DFT results

compound, case, theory, remark, result
an O dangling bond (backed by two Al) near the interface of amorphous Al2O3 on monolayer MoS2, 1.3 Å into the amorphous Al2O3 from interface 1, TASK, one site in one model; the defect moves or rebonds away from this site; includes a wider rearrangement of the stack; its depth differs with its charge; the same calculation in HSE06 missed its lab check, transition level above valence band of monolayer MoS2 (+1/-1) 0.25 eV
S_O near the interface of monolayer MoS2 capped with amorphous HfO2, "interface 2, depth 1.4 Å into a-HfO2, 4 hafnium neighbors", r²SCAN+rVV10, one site in one model; includes a wider rearrangement of the stack; not converged with the cell's size; the same calculation in HSE06 missed its lab check, transition level above valence band of monolayer MoS2 (+2/0) 1.05 eV